First-principles data

TaPd3 (P63/mmc), neutral Pd vacancy, Pd-rich
functional: DFT-LDA
formation energy: 2.50 eV

Fe7Al2Si4 (P6/mmm), neutral iron monovacancy (VFe), μ_Fe at the Fe-rich limit
functional: r2SCAN meta-GGA
formation energy: 0.19 eV

RbTaTeO6 (P-31c), neutral oxygen monovacancy (VO), μ_O at the O-rich limit
functional: HSE06 hybrid DFT
formation energy: 2.34 eV

WSeS (P-3m1), neutral tungsten monovacancy (VW), μ_W at the W-rich limit
functional: r²SCAN+rVV10
formation energy: 5.87 eV

Rh3Pt3Sn2Bi4 (P-3m1), neutral platinum monovacancy (VPt), μ_Pt at the Pt-rich limit
functional: r²SCAN+rVV10
formation energy: 0.12 eV

chalcopyrite CuInSe2 (I-42d), neutral copper monovacancy (VCu), μ_Cu at the Cu-rich limit
functional: r²SCAN+rVV10
formation energy: 0.39 eV

Ir2Zn2B (Immm), neutral Zn vacancy, Zn-rich
functional: r2SCAN meta-GGA
formation energy: 1.40 eV

Ba4La8Zn3FeO20 (P-42m), neutral zinc monovacancy (VZn), μ_Zn at the Zn-rich limit
functional: r²SCAN+U
formation energy: 1.82 eV

InTi3N2 (P63/mmc), neutral In vacancy, In-rich
functional: r2SCAN meta-GGA
formation energy: 1.70 eV

Lu3YN4 (P6_3/mmc), neutral nitrogen monovacancy (VN), μ_N at the N-rich limit
functional: r2SCAN meta-GGA
formation energy: 3.99 eV

Ni6Pt5 (P1), neutral nickel monovacancy (VNi), μ_Ni at the Ni-rich limit
functional: r2SCAN meta-GGA
formation energy: 1.28 eV

CaRh3Ge2 (Imma), neutral calcium monovacancy (VCa), μ_Ca at the Ca-rich limit
functional: r2SCAN meta-GGA
formation energy: 4.06 eV

Ba7Ta8O24 (P-3m1), neutral O vacancy, O-rich
functional: r2SCAN meta-GGA
formation energy: 6.02 eV

BeAl2SiN4 (I-4), neutral nitrogen monovacancy (VN), μ_N at the N-rich limit
functional: r2SCAN meta-GGA
formation energy: 6.05 eV

NaCu3Ti2Ta2O12 (Pn-3), neutral oxygen monovacancy (VO), μ_O at the O-rich limit
functional: r2SCAN meta-GGA
formation energy: 4.25 eV

KAg3GaTa3O12 (P2_1/m), neutral oxygen monovacancy (VO), μ_O at the O-rich limit
functional: r2SCAN meta-GGA
formation energy: 0.26 eV

Ti11Mo5N15 (P4mm), neutral N vacancy, N-rich
functional: GGA-PBEsol
formation energy: 0.36 eV

Ir19Al17Si25 (Imm2), neutral iridium monovacancy (VIr), μ_Ir at the Ir-rich limit
functional: r2SCAN meta-GGA
formation energy: 0.23 eV

Na3Mg2NbO6 (P6_322), neutral niobium monovacancy (VNb), μ_Nb at the Nb-rich limit
functional: r2SCAN meta-GGA
formation energy: 16.62 eV

BaBe2N2 (I4/mcm), neutral nitrogen monovacancy (VN), μ_N at the N-rich limit
functional: r2SCAN meta-GGA
formation energy: 3.98 eV

Y4GaN3 (P6_3/mmc), neutral gallium monovacancy (VGa), μ_Ga at the Ga-rich limit
functional: r2SCAN meta-GGA
formation energy: 1.52 eV

PtTh2N2 (P-3m1), neutral nitrogen monovacancy (VN), μ_N at the N-rich limit
functional: r2SCAN meta-GGA
formation energy: 1.88 eV

CdIn4Sb4S (R3m), neutral sulfur monovacancy (VS), μ_S at the S-rich limit
functional: r²SCAN+rVV10
formation energy: 2.32 eV

CuAl3O6 (R3), neutral O vacancy, O-rich
functional: r2SCAN meta-GGA
formation energy: 2.04 eV

Sr4Al2Sb2Se3 (R-3m), neutral Se vacancy, Se-rich
functional: r2SCAN meta-GGA
formation energy: 5.16 eV

Be24C9N4 (I4/mmm), neutral nitrogen monovacancy (VN), μ_N at the N-rich limit
functional: r2SCAN meta-GGA
formation energy: 5.43 eV

orthorhombic perovskite SrZrO3 (Pnma), neutral oxygen monovacancy (VO), μ_O at the O-rich limit
functional: r2SCAN meta-GGA
formation energy: 7.10 eV

BaSrAlTaO6 (F-43m), neutral oxygen monovacancy (VO), μ_O at the O-rich limit
functional: r2SCAN meta-GGA
formation energy: 7.04 eV

Hf2ON2 (P1), neutral Hf vacancy, Hf-rich
functional: r2SCAN meta-GGA
formation energy: 9.66 eV

TlYSe2 (R-3m), neutral Se vacancy, Se-rich
functional: r2SCAN meta-GGA
formation energy: 4.21 eV

AuPaO4 (I4/mcm), neutral O vacancy, O-rich
functional: r2SCAN meta-GGA
formation energy: 2.17 eV

Cu3HfTa3O12 (R-3), neutral oxygen monovacancy (VO), μ_O at the O-rich limit
functional: r2SCAN meta-GGA
formation energy: 4.44 eV